## CsBiO3 (Pm-3m)
revPBE results
calculated Eg: 0.00 eV

## Ta2CSe (No. 187)
DFT (PBE) results
elastic-constant Debye temperature TD: 445.1 K

## LaIn2ScO6 (No. 146)
optB88-vdW results
mixing enthalpy with respect to R3 In3ScO6 and R3 La3ScO6: -8.944 meV/atom

## SnPbGe2Se4 (No. 6)
DFT-LDA results
E_f: -0.29 eV atom⁻¹